Computed values

compound & space group & case & method & remark & ΔH$_{f}$ [eV per atom] & lab value \\
\hline
CuAg2NbS3Te & Cc & - & WC & doubtful: it includes the strain energy of another functional's geometry & -0.41 & - \\
Nb$_{2}$W$_{5}$ & R$\bar{3}$m, #166 & - & DFT (PBEsol) & - & -0.07 & - \\
Pb2Zn6Se4Te3S & Fmm2 & - & DFT (PBEsol) & - & -0.44 & - \\
SrAu$_{2}$GeS$_{2}$Se$_{2}$ & P2$_{1}$2$_{1}$2, #18 & P21212 order with 46% unlike pairs & HSE06 hybrid DFT & - & -0.77 & - \\
NbS$_{2}$ (niobium disulfide) & P6$_{3}$mc, #186 & - & rev-vdW-DF2 & - & -1.18 & NbS2 (phase not stated): formation enthalpy -356 kJ/mol, or -1.23 eV/atom (298.15 K) \\
Sr$_{2}$WTiO$_{6}$ & C2/m, #12 & - & DFT-LDA & - & -3.23 & - \\
CsRb$_{2}$AsO$_{4}$ & I$\bar{4}$2m, #121 & - & r2SCAN meta-GGA & - & -1.84 & - \\
V$_{2}$CoMg & F$\bar{4}$3m, #216 & - & PET-OMat-S (machine-learned potential) & - & 0.25 & - \\
C$_{7}$H$_{6}$FN$_{3}$O$_{4}$S$_{2}$ & P1, #1 & - & r²SCAN+D3(BJ) & - & -0.44 & - \\
SnSe (tin selenide) & P6$_{3}$/mmc, #194 & - & r2SCAN meta-GGA & - & -0.33 & SnSe (Pnma): formation enthalpy -88.6 kJ/mol \\
MoCo & R$\bar{3}$m, #166 & - & HSE06 hybrid DFT & not the ground state; doubtful: it includes the strain energy of another functional's geometry & 0.26 & - \\
Nb2VS2Se4 & P3m1 & - & rev-vdW-DF2 & - & -0.88 & - \\
Sr$_{3}$Hg$_{2}$Sn$_{2}$ & Immm, #71 & - & PET-MAD-S 1.6 (machine-learned potential) & - & -0.65 & - \\
Li2AuTaSe2S2 & Fmm2 & - & DFT-LDA & doubtful: it includes the strain energy of another functional's geometry & -0.78 & - \\
SnIn$_{2}$GeP$_{4}$ & Fmm2, #42 & - & rMS-RPBEl & - & 0.00 & - \\
PbHfSe3 & Pm-3m & - & DFT (PBEsol) & - & -0.67 & - \\